Calculated properties

Compound & Case & Method & Remark & Principal ¹¹⁹Sn hyperfine coupling constant of smallest magnitude [MHz] & Principal ¹¹⁹Sn hyperfine coupling constant of intermediate magnitude [MHz] & Largest-magnitude principal value of the ¹¹⁹Sn hyperfine tensor [MHz] \\
\hline
rutile O2Sn & Sb–Zn complex (Sb_Sn–Zn_Sn), charge 0, spin 1/2, about Cs symmetry, nucleus: Sn with 6 O at 2.02 to 2.10 Å, 4.8 Å from the atom with the most spin, mean of 2 alike & HSE06 & the isotropic part lacks core polarization & 10.9 & 13.4 & 13.5 \\